Simulation summary

| Crystal | Space group | Theory | Voigt–Reuss–Hill shear modulus [GPa] | VRH-averaged elastic modulus E [GPa] | Elastic constant C11 [GPa] | Elastic constant C12 [GPa] | Elastic constant C13 [GPa] |
|---|---|---|---|---|---|---|---|
| Y₃AsO₆ | R-3, #148 | r²SCAN | 59.23 | 156.8 | 243.7 | 96.10 | 116.2 |